{"compound": "monoclinic RhCuF6", "space_group": "#8", "method": "SevenNet-l3i5 (machine-learned potential)", "remark": "doubtful: it includes the strain energy of another functional's geometry", "energy measured from that of the C2/m ordering with an unlike-pair fraction of 100% [meV per atom]": 48.99}
{"compound": "monoclinic Rb4CuAgP2", "space_group": "#8", "method": "revPBE0", "remark": "doubtful: it includes the strain energy of another functional's geometry", "energy measured from that of the C2/m ordering with an unlike-pair fraction of 100% [meV per atom]": 1.114}
{"compound": "monoclinic Mg3Pb3Cu4In4", "space_group": "#8", "system": "Cm order with 88% unlike pairs", "method": "optPBE-vdW", "remark": "doubtful: it includes the strain energy of another functional's geometry", "energy measured from that of the C2/m ordering with an unlike-pair fraction of 100% [meV per atom]": -1.111}
{"compound": "monoclinic Cs4MgCdSn2", "space_group": "#12", "system": "C2/m order with 33% unlike pairs", "method": "PET-OMAD-S (machine-learned potential)", "energy measured from that of the C2/m ordering with an unlike-pair fraction of 100% [meV per atom]": 1.247}